Calculations on CuAuZnGeTe4 (space group I-4) with PET-MAD-S 1.6 (machine-learned potential) yield a Voigt–Reuss–Hill shear modulus of 18.50 GPa, a VRH Young's modulus of 49.69 GPa, a C11 of 67.11 GPa, a C12 of 45.43 GPa, a C13 of 45.39 GPa and a C33 of 68.59 GPa.

With DFT-LDA, we obtain for Hg3Ga3Te2SeI3 (space group No. 157) a Voigt–Reuss–Hill shear modulus of 12.95 GPa, a VRH Young's modulus of 33.01 GPa, a highest Γ-point phonon frequency of the simulation cell of 261.5 cm-1 and a Poisson's ratio νH in the Hill approximation of 0.275.

Calculations on KTlI2 (space group No. 160) with PET-OMat-S (machine-learned potential) yield a Voigt–Reuss–Hill shear modulus of 5.18 GPa, a VRH Young's modulus of 13.53 GPa, a C11 of 16.35 GPa, a C12 of 8.01 GPa, a C13 of 8.61 GPa and a C33 of 22.95 GPa.

Calculations on ordered Cs0.5K0.5NaS (space group No. 99) with PET-OMAD-S+D3(BJ) (machine-learned potential) yield a Voigt–Reuss–Hill shear modulus of 12.34 GPa, a VRH Young's modulus of 32.24 GPa, a C11 of 48.60 GPa, a C12 of 10.62 GPa, a C13 of 22.74 GPa and a C33 of 40.97 GPa.